Computed values

compound & theory & remark & E$_{th}$ (thermochemical, 0 K) [eV] \\
\hline
gas-phase dissociative electron attachment e⁻ + SnMe(OH)2 → Sn(OH)2 + CH3⁻ & r2SCAN-D4//ωB97X-D3(BJ) & not checked against measurements & 0.87 \\